DFT results

RuSe2 (space group Pa-3, No. 205), (001) facet, 6.0 Å thin film / r²SCAN / surface energy: 1.03 J m-2